First-principles data

* quartz-type germanium(IV) oxide, Y_Ge–P_Ge pair, charge +1, spin 1/2, about C1 symmetry, nucleus: Ge with 4 O at 1.74 Å, 4.42 Å from the atom with the most spin: DD-PBE0 on HSE06 geometries (remark: a lower, rearranged state exists; the isotropic part lacks core polarization) isotropic ⁷³Ge hyperfine coupling a 0.71 MHz, axial ⁷³Ge hyperfine coupling b (A∥ = a + 2b) -0.01 MHz
* Ge (germanium), V_Ge–Ga_Ge pair, at the measured lattice, charge -2, spin 1/2, about Cs symmetry, nucleus: Ge with 4 Ge at 2.45 Å, 4.29 Å from the atom with the most spin, mean of 2 alike: HSE06 hybrid DFT (remark: probably depends on the cell's size; sensitive to the k-mesh; the isotropic part lacks core polarization) isotropic ⁷³Ge hyperfine coupling a -4.04 MHz, axial ⁷³Ge hyperfine coupling b (A∥ = a + 2b) -1.14 MHz
* zinc-blende Si0.5Ge0.5 in F-43m, Ag_Si, an ordered alloy, charge 0, spin 1/2, about Cs symmetry, nucleus: Ge with 3 Si at 2.38 to 2.40 Å and 1 Ag at 2.54 Å, with the most spin, mean of 2 alike: DD-PBE0 on HSE06 geometries (remark: not the lowest state that a search found; not HSE06's ground state; may be spin-contaminated; sensitive to the k-mesh; rough, as it's sensitive to the k-mesh; the isotropic part lacks core polarization) isotropic ⁷³Ge hyperfine coupling a -35.8 MHz, axial ⁷³Ge hyperfine coupling b (A∥ = a + 2b) -11.1 MHz